PBEsol+DMFT gives MoTa2Ti in Fm-3m, no. 225 a largest screened d-shell local moment in the paramagnetic phase of 0.329 μB, a maximum equal-time d-shell moment of 1.731 μB and a mass enhancement factor of 1.126.
PBEsol+DMFT predicts that Ga4MnNi5 in P4/mmm, no. 123 has a largest screened d-shell local moment in the paramagnetic phase of 3.521 μB and a maximum equal-time d-shell moment of 3.676 μB.
PBEsol+DMFT gives Fe9Hf2Sc in R-3m, no. 166 a largest screened d-shell local moment in the paramagnetic phase of 1.175 μB, a maximum equal-time d-shell moment of 2.075 μB and a mass enhancement factor of 2.224.
PBEsol+DMFT predicts that Co8Ta2TiW in P-4m2, no. 115 (at 4 GPa) has a largest screened d-shell local moment in the paramagnetic phase of 0.307 μB, a maximum equal-time d-shell moment of 1.614 μB and a mass enhancement factor of 1.425.